First-principles data

α-cristobalite SiO₂(101) with single silanols (one OH per surface Si) at 4.9 per nm², reaction O-Hf(OMe)3* + H2O → O-Hf(OH)(OMe)2* + MeOH (co-reactant's ligand exchange; following O-H* + Hf(OMe)4 → O-Hf(OMe)3* + MeOH; the grafted Hf is bonded to one O and one OH of the surface), 1.63 nm² slab cell by HSE06-D3(BJ)//r2SCAN+rVV10 (remark: r2SCAN+rVV10 missed its lab check on barriers) => transition-state energy relative to the adsorbed state 0.35 eV, apparent barrier referenced to separated reactants -0.46 eV, reverse barrier from the adsorbed products 0.23 eV, overall activation energy, largest rise from any state to a later one, with desorption included 0.83 eV
the reaction Ta((CH3)3CN)(CH3NCH2)(N(CH3)2)2* → Ta((CH3)3CN)(N(CH3)2)2* + CH3NCH2* on Si-terminated TaSi2(10-12) by optB88-vdW//rev-vdW-DF2 (remark: this method puts whole depositions too far uphill) => ΔE_rxn (species adsorbed separately) -1.08 eV